First-principles data

Compound, Space group, System, Functional, Remark, Quadrupole coupling eQVzz/h of ⁹¹Zr [MHz], Field-gradient asymmetry η, Net spin on the atom (in its Voronoi cell) [electrons], Net s spin on the atom (in its PAW sphere) [electrons], Net p spin on the atom (in its PAW sphere) [electrons], Net d spin on the atom (in its PAW sphere) [electrons]
monoclinic ZrO2, P21/c, "Ge on Zr's site next to La on Zr's site, charge 0, spin 1/2, about C1 symmetry, nucleus: Zr with 7 O at 2.06 to 2.21 Å, 2.18 Å from the atom with the most spin", hybrid DFT (HSE06), "a lower, rearranged state exists", -25.7, 0.73, -0.007, -0.001, -0.001, -0.005